At the r²SCAN+rVV10 level, Ga2Te5 in I4/m shows an elastic constant (C16) of -6.7 GPa.

At the r²SCAN+rVV10 level, NbTlCsCl6 in #15 shows an effective density of valence states at 300 K of 1.4e+20 per cm³, a distance to the next valence band of its spin of 0.00 eV and a distance to the valence top of the other spin of 2.11 eV.

At the r2SCAN level, V2ReRu in P4/mmm shows a nearest neighbours (V–Re) of 2.59 Å and a nearest neighbours (V–Ru) of 2.61 Å.

According to r2SCAN, Zn2RhSc8 in #12 has a mean Bader basin volume (Sc) of 14.9 Å³, a mean Bader basin volume (Rh) of 41.1 Å³ and a mean Bader basin volume (Zn) of 35.1 Å³.

According to r2SCAN, Ir3MgB4 in #63 has a volume of 10.7 Å³/atom.

According to r2SCAN, Pd8ScSb2 in #12 has an electrons per atom (filled shells, Sb 5p) of 3.2 and a band centre from the Fermi level (filled shells, Sb 5p) of -4.26 eV.

At the r2SCAN level, SnZn2F6 in #162 shows an electrons per atom (filled shells, Zn 3d) of 10, a band centre from the valence band top (filled shells, Zn 3d) of -4.53 eV, an electrons per atom (filled shells, Sn 5s) of 1.9, a band centre from the valence band top (filled shells, Sn 5s) of -3.26 eV, an electrons per atom (filled shells, Sn 5p) of 0.6 and a band centre from the valence band top (filled shells, Sn 5p) of -4.80 eV.

At the r2SCAN level, Zr2Hf2O in #123 shows a resistivity times mean free path along worst axis of 11.6 ×10⁻¹⁶ Ω m².

At the r²SCAN with spin–orbit coupling level, Ruddlesden–Popper Ti2Sr3O7 in #139 shows a valence spin splitting of 0.00 meV, a valence spin splitting coefficient α of 0.00 eV Å, a conduction spin splitting of 0.00 meV and a conduction spin splitting coefficient α of 0.00 eV Å.

According to r²SCAN+U, Cu5Li2Si4O14 in #2 has a mean Bader charge (Li) of 0.91 e, a mean Bader charge (Cu) of 1.26 e, a mean Bader charge (Si) of 3.31 e and a mean Bader charge (O) of -1.53 e.

At the r²SCAN+U level, Ca2FeSbO6 in P21/m shows a net magnetic moment of 0.00 μB/atom.

According to r²SCAN+rVV10, Rb2CaMgSb2 in P-4m2 has a bulk modulus of 23 GPa.

According to r2SCAN, Ga2VTi2 in #127 (remark: metallic, and in good metals electrons carry most of the heat) has a bulk over shear modulus of 1.38, a longitudinal sound speed of 6.46 km/s, a transverse sound speed of 3.92 km/s, a mean sound speed of 4.33 km/s, a Debye temperature of 513 K and a minimum lattice thermal conductivity of 1.3 W/(m K).

According to r²SCAN+rVV10, Nb2AlTe4 in #14 has a states at the Fermi level per eV per atom of its element (Al 3p) of 0.077, a states at the Fermi level per eV per atom of its element (Nb 4d) of 0.89, a states at the Fermi level per eV per atom of its element (Te 5s) of 0.009 and a states at the Fermi level per eV per atom of its element (Te 5p) of 0.14.

According to r2SCAN, CaAgGe in Pnma has an elastic constant (C11) of 92.2 GPa, an elastic constant (C12) of 28.2 GPa, an elastic constant (C13) of 34.9 GPa, an elastic constant (C22) of 135 GPa, an elastic constant (C23) of 53.0 GPa and an elastic constant (C33) of 121 GPa.

At the r2SCAN level, ZrTiIr2 in P4/mmm shows a quadrupole coupling size (Ti) of 5.82 MHz and a highest NQR line (Ti) of 1.25 MHz.

According to r²SCAN+rVV10, AuHoBaTe3 in #63 has an electron mass (along a) of 0.33 m_e, an electron mass (along c) of 1.2 m_e and an electron mass (along b) of 1.7 m_e.

According to r2SCAN, NiZrSc3 in #12 has a volume of 20.7 Å³/atom.

At the r²SCAN+U level, Cr2CuO4H in #187 shows an electrons per atom (filled shells, Cu 3d) of 9.6, a band centre from the valence band top (filled shells, Cu 3d) of -1.53 eV, an electrons per atom (filled shells, Cr 3d) of 4.1, a band centre from the valence band top (filled shells, Cr 3d) of -2.96 eV, an electrons per atom (filled shells, O 2p) of 5.0 and a band centre from the valence band top (filled shells, O 2p) of -4.72 eV.

At the r2SCAN level, YbBr2 in #61 shows a r2SCAN gap without the coupling of 1.17 eV.

According to r2SCAN, Ga3RbP6O20 in #20 has an electrons per atom (filled shells, Rb 4p) of 6.0, a band centre from the valence band top (filled shells, Rb 4p) of -7.89 eV, an electrons per atom (filled shells, Ga 4s) of 0.5, a band centre from the valence band top (filled shells, Ga 4s) of -7.60 eV, an electrons per atom (filled shells, Ga 4p) of 0.8 and a band centre from the valence band top (filled shells, Ga 4p) of -5.09 eV.

According to r²SCAN+rVV10, C12H12AgN3O3S in #2 has a bulk over shear modulus of 2.53, a longitudinal sound speed of 3.28 km/s, a transverse sound speed of 1.67 km/s, a mean sound speed of 1.87 km/s, a Debye temperature of 258 K and a minimum lattice thermal conductivity of 0.79 W/(m K).

According to r2SCAN, Sn2NiAc in #63 has a states at the Fermi level of 0.45 per eV per atom.

According to r²SCAN+rVV10, PuLa2Cs3Te6 in #12 has a site moments (Pu) of 4.98 μB.

According to r²SCAN+rVV10, MgHgBr4 in R-3m has a formation energy of -1.11 eV/atom.

At the r²SCAN shifted to the HSE06 gap level, GdCs3F6 in #87 shows an onset of direct absorption at 1 per μm of 8.66 eV, a calculated onset above band gap of 0.91 eV, an onset of direct absorption at 10 per μm of 9.14 eV, a direct absorption at 589 nm of 0.00 per μm and an efficiency of an ideal solar cell 0.5 μm thick by direct absorption of 0.0 %.

According to r2SCAN, AlCo2MnC in #123 has a largest spin moment within a sphere of 2.24 μB.

At the r2SCAN level, WNbB2 in #38 shows a colour CIELAB (L*) of 77, a colour CIELAB (a*) of 2, a colour CIELAB (b*) of 3 and a colour CIELAB (C*) of 4.

At the r²SCAN+rVV10 level, TlKS3 in #36 shows an electron mass (along a) of 0.23 m_e, an electron mass (along c) of 0.54 m_e and an electron mass (along b) of 0.81 m_e.

According to r2SCAN, Ga3Co2Mg in #63 has a nearest neighbours (Co–Ga) of 2.40 Å and a nearest neighbours (Mg–Co) of 2.69 Å.

According to r2SCAN, GaZn2MgSr in #44 has a resistivity times mean free path along worst axis of 13.1 ×10⁻¹⁶ Ω m².

At the r²SCAN+U level, WMg2Na3O6 in #12 shows an energy above hull of 35 meV/atom and a density of 5.06 g/cm³.